{"formula": "reaction SiF3(CH3) + H3PO4 → CH4 + SiF3(OP(O)(OH)2) in water", "case": "un-ionized molecules at 1 M in pure water, without explicit solvation", "xc": "LC-ωPBE-D3(BJ)/SMD//B3LYP-D4", "remark": "checked against only a few measurements", "Gibbs free energy of reaction at 25 °C [kJ mol⁻¹]": -53.2}
{"formula": "isolated neutral H–Ge diatomic system", "case": "most stable electronic state found, plus sign indicates excess positive charge on the Ge side", "xc": "scalar-relativistic r2SCAN", "dipole moment with the atoms 0.25 Å apart [D]": 0.04, "dipole moment with the atoms 0.3 Å apart [D]": 0.01, "dipole moment with the atoms 0.35 Å apart [D]": -0.02, "dipole moment with the atoms 0.4 Å apart [D]": -0.06, "dipole moment with the atoms 0.45 Å apart [D]": -0.10, "dipole moment with the atoms 0.5 Å apart [D]": -0.14}